Computed values

compound & system & functional & net moment [μB per atom] \\
\hline
delafossite CuSmO$_{2}$ & - & r2SCAN & 1.25 \\
CuCaP$_{2}$ & film with its surfaces parallel to the (100) planes, thickness ≈ 10 Å, indices referred to the ordered cell, La substituted for the outermost Ca & HSE06 & 0.03 \\